Calculated properties

Mn<sub>2</sub>NCl [Pna2<sub>1</sub>, no. 33] | r2SCAN+U+rVV10 | maximum local magnetic moment: 3.81 μ_B | volume magnetization μ<sub>0M</sub>: 0.00 T | FM stabilisation energy against the most favourable competing order: -196.5 meV per magnetic atom
NbFeO<sub>2</sub>F<sub>4</sub> [P2<sub>1</sub>, no. 4] | r2SCAN+U+rVV10 | maximum local magnetic moment: 4.07 μ_B | volume magnetization μ<sub>0M</sub>: 0.00 T | FM stabilisation energy against the most favourable competing order: -93 meV per magnetic atom
technetium trioxide (TcO<sub>3</sub>) [Pm-3m, no. 221] | DFT-HSE06 | maximum local magnetic moment: 0.10 μ_B | volume magnetization μ<sub>0M</sub>: 0.05 T
Sc<sub>4</sub>N [Cmce, no. 64] | DFT-r2SCAN | maximum local magnetic moment: 0.27 μ_B | volume magnetization μ<sub>0M</sub>: 0.35 T | magnitude of the spin polarisation P at the Fermi energy: 55 % | FM stabilisation energy against the most favourable competing order: 19 meV per magnetic atom